## tetragonal La2ReO5 (#87)
DFT-PBEsol results
magnetic moment per atom: 0.00 μ_B/atom

## tetragonal dimolybdenum nitride (Mo2N) (#141)
DFT (r2SCAN) results
magnetic moment per atom: 0.00 μ_B/atom

## cubic Rb2NaScBr6 (#225)
r²SCAN+rVV10 results
magnetic moment per atom: 0.00 μ_B/atom